DFT results

Au5Zn3 (Cmmm) / r2SCAN meta-GGA / 44 component of the elastic stiffness tensor in Voigt notation: 16.7 GPa / 55 component of the elastic stiffness tensor in Voigt notation: 34.7 GPa / 66 component of the elastic stiffness tensor in Voigt notation: 53.3 GPa
Sn₂La₂Sr (P4/mbm) / r2SCAN meta-GGA / 11 component of the elastic stiffness tensor in Voigt notation: 82.8 GPa / 12 component of the elastic stiffness tensor in Voigt notation: 35.5 GPa / 13 component of the elastic stiffness tensor in Voigt notation: 27.2 GPa / 33 component of the elastic stiffness tensor in Voigt notation: 81.7 GPa / 44 component of the elastic stiffness tensor in Voigt notation: 36.6 GPa / 66 component of the elastic stiffness tensor in Voigt notation: 34.9 GPa
PtPrSi (I4₁md) / r2SCAN meta-GGA / 11 component of the elastic stiffness tensor in Voigt notation: 169 GPa / 12 component of the elastic stiffness tensor in Voigt notation: 82.7 GPa / 13 component of the elastic stiffness tensor in Voigt notation: 97.9 GPa / 33 component of the elastic stiffness tensor in Voigt notation: 206 GPa / 44 component of the elastic stiffness tensor in Voigt notation: 39.1 GPa / 66 component of the elastic stiffness tensor in Voigt notation: 47.2 GPa
GaMg₃Ca₄ (P4/mmm) / r2SCAN meta-GGA / 11 component of the elastic stiffness tensor in Voigt notation: 43.5 GPa / 12 component of the elastic stiffness tensor in Voigt notation: 19.8 GPa / 13 component of the elastic stiffness tensor in Voigt notation: 26.1 GPa / 33 component of the elastic stiffness tensor in Voigt notation: 34.2 GPa / 44 component of the elastic stiffness tensor in Voigt notation: 33.7 GPa / 66 component of the elastic stiffness tensor in Voigt notation: 24.7 GPa
Ru₄BaB₄ (P4₂/n) / r2SCAN meta-GGA / 11 component of the elastic stiffness tensor in Voigt notation: 281 GPa / 12 component of the elastic stiffness tensor in Voigt notation: 154 GPa / 13 component of the elastic stiffness tensor in Voigt notation: 164 GPa / 33 component of the elastic stiffness tensor in Voigt notation: 371 GPa / 44 component of the elastic stiffness tensor in Voigt notation: 104 GPa / 66 component of the elastic stiffness tensor in Voigt notation: 101 GPa
Mn₂CoSr₈N₈ (C2/m) / r2SCAN meta-GGA / 46 component of the elastic stiffness tensor in Voigt notation: 4.3 GPa
CaBiO3 (R-3) / r2SCAN meta-GGA / 15 component of the elastic stiffness tensor in Voigt notation: 2.9 GPa
La3VO6 (Cmc21) / r²SCAN+U / 44 component of the elastic stiffness tensor in Voigt notation: 40.4 GPa / 55 component of the elastic stiffness tensor in Voigt notation: 37.2 GPa / 66 component of the elastic stiffness tensor in Voigt notation: 34.7 GPa
IrNi₄Sc (F4̄3m) / r2SCAN meta-GGA / 11 component of the elastic stiffness tensor in Voigt notation: 326 GPa / 12 component of the elastic stiffness tensor in Voigt notation: 143 GPa / 44 component of the elastic stiffness tensor in Voigt notation: 103 GPa
Ta₂SrBa₃O₉ (P6₃/m) / r2SCAN meta-GGA / 11 component of the elastic stiffness tensor in Voigt notation: 166 GPa / 12 component of the elastic stiffness tensor in Voigt notation: 76.7 GPa / 13 component of the elastic stiffness tensor in Voigt notation: 64.7 GPa / 33 component of the elastic stiffness tensor in Voigt notation: 106 GPa / 44 component of the elastic stiffness tensor in Voigt notation: 37.4 GPa
GdFeC2 (Amm2) / r2SCAN meta-GGA / 44 component of the elastic stiffness tensor in Voigt notation: 117 GPa / 55 component of the elastic stiffness tensor in Voigt notation: 72.4 GPa / 66 component of the elastic stiffness tensor in Voigt notation: 76.6 GPa
ordered K₂ZnGe₀.₅Si₀.₅ (Amm2) / r2SCAN meta-GGA / 11 component of the elastic stiffness tensor in Voigt notation: 29.7 GPa / 12 component of the elastic stiffness tensor in Voigt notation: 6.4 GPa / 13 component of the elastic stiffness tensor in Voigt notation: 19.1 GPa / 22 component of the elastic stiffness tensor in Voigt notation: 39.9 GPa / 23 component of the elastic stiffness tensor in Voigt notation: 7.0 GPa / 33 component of the elastic stiffness tensor in Voigt notation: 35.5 GPa
TaRhGe (Pnma) / r2SCAN meta-GGA / 11 component of the elastic stiffness tensor in Voigt notation: 340 GPa / 12 component of the elastic stiffness tensor in Voigt notation: 194 GPa / 13 component of the elastic stiffness tensor in Voigt notation: 155 GPa / 22 component of the elastic stiffness tensor in Voigt notation: 320 GPa / 23 component of the elastic stiffness tensor in Voigt notation: 188 GPa / 33 component of the elastic stiffness tensor in Voigt notation: 396 GPa
GeSbTe3 (R-3) / r²SCAN+rVV10 / 15 component of the elastic stiffness tensor in Voigt notation: -7.2 GPa
CuPdLa₂Ge₄ (Amm2) / r2SCAN meta-GGA / 44 component of the elastic stiffness tensor in Voigt notation: 54.9 GPa / 55 component of the elastic stiffness tensor in Voigt notation: 55.9 GPa / 66 component of the elastic stiffness tensor in Voigt notation: 45.1 GPa
Ti3RuTe6 (R-3) / r2SCAN meta-GGA / 15 component of the elastic stiffness tensor in Voigt notation: 3.8 GPa